Simulation summary

Ag<sub>2</sub>H<sub>2</sub>P<sub>2</sub>O<sub>7</sub> (Fddd, no. 70) was studied in r²SCAN shifted to the HSE06 gap, where its onset of direct absorption at 1 per μm equals 4.77 eV, its calculated onset above band gap equals 0.74 eV, its onset of direct absorption at 10 per μm equals 7.17 eV, its direct absorption at 589 nm equals 0.00 per μm and its efficiency of an ideal solar cell 0.5 μm thick by direct absorption equals 0.0 %.